PBEsol+SOC gives PbGe (F-43m, cubic) (in the PbSn lattice) a DOS near E_F (about ±0.2 eV) of 0.255 states/eV per atom and a mean carrier speed at the Fermi energy of 5.982 10⁵ m/s.

DFT-LDA predicts that MoZrN2 (R-3m, rhombohedral) (in the ZrTiN2 lattice) has a DOS near E_F (about ±0.2 eV) of 0.497 states/eV per atom and a mean carrier speed at the Fermi energy of 5.329 10⁵ m/s.

In the lab, unstrained BN (phase not stated) shows a static permittivity of 7.1 (298 K, from infrared measurement). DFT (PBEsol) predicts that w-boron nitride (biaxially strained by -2% in the (11-20) plane) has a static relative permittivity of 6.6.

DFT (PBEsol) gives Pb6S3Se2Te (P2/m, monoclinic) (-2% uniaxial deformation along [100]) a theoretical band gap of 0.00 eV.